Simulation summary

When orthorhombic BaO$_3$Ti (shear strain of +4.5% between the [010] and [001] directions) is calculated with LDA+U, the long-wavelength index of refraction (isotropic average) is 2.353. Experiment gives unstrained BaO3Ti (orthorhombic, Amm2) a refractive index of 2.395 (at 589 nm, least principal value).
When tetragonal HfO$_2$ (uniaxial strain ε = -1% along [110]) is calculated with PBEsol, the long-wavelength index of refraction (isotropic average) is 2.276. When unstrained HfO2 (phase not stated) is measured, the refractive index is 1.95 (infrared).
When Lu$_3$O$_4$ScSe$_3$ in Amm2 is calculated with PBEsol (remark: doubtful), the long-wavelength index of refraction (isotropic average) is 4.621.
We ran PBEsol on As$_2$BaMg$_2$O$_8$ in R$\bar{3}$ and found that its long-wavelength index of refraction (isotropic average) is 1.801 and its optical anisotropy Δn (n$_e$ − n$_o$) is -0.022.
We ran r2SCAN on F$_6$MgZr in C2/m and found that its long-wavelength index of refraction (isotropic average) is 1.399.
We ran PBEsol on Mg2InAl3O8 in R-3m and found that its long-wavelength index of refraction (isotropic average) is 1.841 and its optical anisotropy Δn (n$_e$ − n$_o$) is 0.074.
When KLiSe$_2$Zn in I$\bar{4}$m2 is calculated with PBEsol, the long-wavelength index of refraction (isotropic average) is 2.305.
We ran PBEsol on BaOSeZn in P3m1 and found that its long-wavelength index of refraction (isotropic average) is 2.397.
When Al$_3$As$_2$P in Imm2 is calculated with PBEsol, the long-wavelength index of refraction (isotropic average) is 3.023.
We ran PBEsol on ordered Al$_{0.25}$Sc$_{0.25}$In$_{0.5}$N in R$\bar{3}$m and found that its long-wavelength index of refraction (isotropic average) is 2.899.
We ran PBEsol on ordered CsCaAs$_{0.5}$Sb$_{0.5}$ in P4mm and found that its long-wavelength index of refraction (isotropic average) is 2.530.
When MgO$_6$V$_2$ in C2/m is calculated with r2SCAN, the long-wavelength index of refraction (isotropic average) is 1.971.
We ran PBEsol on MgS$_2$SeZn$_2$ in P3m1 and found that its long-wavelength index of refraction (isotropic average) is 2.394.
We ran PBEsol on BeInAlSe4 in I-4 and found that its long-wavelength index of refraction (isotropic average) is 2.681.
When SeZn in P4$_2$/mnm is calculated with r2SCAN, the long-wavelength index of refraction (isotropic average) is 2.455 and the optical anisotropy Δn (n$_e$ − n$_o$) is 0.008. In experiments on SeZn (F-43m), the refractive index is 2.4 (infrared).
When AlAsO$_4$ in Cmcm is calculated with PBEsol, the long-wavelength index of refraction (isotropic average) is 1.869. As measured, AlAsO4 (trigonal, P3121) has a refractive index of 1.596 (at 589.6 nm).
When NaSrTeI in R3m is calculated with PBEsol, the long-wavelength index of refraction (isotropic average) is 2.152 and the optical anisotropy Δn (n$_e$ − n$_o$) is -0.074.
We ran PBEsol on AgBaS$_3$Y in Cmcm and found that its long-wavelength index of refraction (isotropic average) is 2.601.
We ran PBEsol on CsHgO$_2$Rb in I4mm and found that its long-wavelength index of refraction (isotropic average) is 1.807 and its optical anisotropy Δn (n$_e$ − n$_o$) is 0.246.
We ran PBEsol on ordered Hf$_{0.5}$Zr$_{0.5}$O$_2$ in P$\bar{4}$m2 (at a pressure of 5 GPa) and found that its long-wavelength index of refraction (isotropic average) is 2.322 and its optical anisotropy Δn (n$_e$ − n$_o$) is -0.097.
When CdZn7S6Se2 in P3m1 is calculated with PBEsol, the long-wavelength index of refraction (isotropic average) is 2.536.
We ran r2SCAN on Cs2Bi2O5 in P1 and found that its long-wavelength index of refraction (isotropic average) is 1.912.
When SnGeSi2O8 in C2/m is calculated with PBEsol, the long-wavelength index of refraction (isotropic average) is 1.996.
We ran PBEsol on Mg2CdZnO4 in R-3m and found that its long-wavelength index of refraction (isotropic average) is 2.100.
We ran PBEsol on AgAlSiTe$_4$ in I$\bar{4}$ and found that its long-wavelength index of refraction (isotropic average) is 3.277.
We ran PBEsol on CdAlPS in R3m and found that its long-wavelength index of refraction (isotropic average) is 2.689.
We ran PBEsol on CCuNSe in R3m and found that its long-wavelength index of refraction (isotropic average) is 2.240 and its optical anisotropy Δn (n$_e$ − n$_o$) is 0.441.
We ran PBEsol on BeTe$_2$Zn in I$\bar{4}$2d and found that its long-wavelength index of refraction (isotropic average) is 2.876 and its optical anisotropy Δn (n$_e$ − n$_o$) is -0.034.
We ran PBEsol on ordered Cd$_{0.25}$Mg$_{0.75}$O in Cmmm and found that its long-wavelength index of refraction (isotropic average) is 1.965.
When Al5P4As in I-4 is calculated with PBEsol, the long-wavelength index of refraction (isotropic average) is 2.927.
When O$_2$Si in P6$_3$22 (shear strain of +2.25% between the [11$\bar{2}$0] and [1$\bar{1}$00] directions) is calculated with r2SCAN, the long-wavelength index of refraction (isotropic average) is 1.446. When unstrained O2Si (α-cristobalite) is measured, the refractive index is 1.484 (single value).
We ran PBEsol on ordered Ga$_{0.2}$Al$_{0.8}$P in I$\bar{4}$ and found that its long-wavelength index of refraction (isotropic average) is 2.956.